DFT results

A Ga atom (bonded to 4 O; 3.24 Å from the defect) at interstitial H (charge +1; as a hydroxyl; nearest metals Zn at 2.4 Å, In at 2.6 Å, In at 2.9 Å, In at 3.1 Å and Ga at 3.2 Å) in low-density a-InGaZnO4 model with ρ = 5.24 g·cm⁻³ was studied in r²SCAN (remark: such values missed their lab check; a learned potential made the glass), where its ⁷¹Ga quadrupole coupling constant (C_Q) equals -25.3 MHz and its η (EFG) equals 0.46.